Computed values

HSE predicts that TlAgS (Pnma) has a clamped-ion dielectric permittivity ε(∞) of 9.41, a refraction index of 3.07, a birefringence magnitude of 0.156, a below-bandgap Fresnel reflectance of 0.258 and an electronic part of the polarisability (α_el) of 12.8 Å³ per formula unit. HSE gives Rb2AgTaS4 (Fddd) a clamped-ion dielectric permittivity ε(∞) of 3.75, a refraction index of 1.94, a birefringence magnitude of 0.247, a below-bandgap Fresnel reflectance of 0.102 and an electronic part of the polarisability (α_el) of 26.5 Å³ per formula unit. r²SCAN gives CsKNa2Li12Si4O16 (I4/m) a clamped-ion dielectric permittivity ε(∞) of 2.63, an ionic dielectric constant of 7.12, a refraction index of 1.62, a birefringence magnitude of 0.011, a below-bandgap Fresnel reflectance of 0.056 and an electronic part of the polarisability (α_el) of 32.3 Å³ per formula unit. HSE gives La(CN2)F (Cmcm) a clamped-ion dielectric permittivity ε(∞) of 3.83, a refraction index of 1.96, a birefringence magnitude of 0.354, a below-bandgap Fresnel reflectance of 0.105 and an electronic part of the polarisability (α_el) of 7.70 Å³ per formula unit.